formula; symmetry; functional; bulk modulus [GPa]; measured
Mg3WN4; I-42m, tetragonal; r2SCAN+rVV10; 135; -
CoNiBeSi; F-43m, cubic; r²SCAN; 219; -
ZrNbGa4; Pmmm, orthorhombic; r²SCAN; 123; -
ScHf3C4; Pm-3m, cubic; PBEsol; 229; -
Mg6NiO8; Fm-3m, cubic; r2SCAN+U; 155; -
GdMnSc30Te16S32; Pmm2, orthorhombic; r2SCAN+rVV10; 55; -
Ti4N3; C2/m, monoclinic; r²SCAN; 233; -
Cd; P6_3/mmc, hexagonal; r2SCAN+rVV10; 56; Cd (hcp, P63/mmc): bulk modulus 46.7 GPa
SrSnAs2; R-3m, rhombohedral; r2SCAN+rVV10; 60; -
K2MgPd3S2; P-3m1, trigonal; r²SCAN; 36; -
NiPtP4; P2_1/c, monoclinic; r²SCAN; 168; -
Ba4Ti2O7(O2); P4/mmm; r2SCAN+U+rVV10; 112; -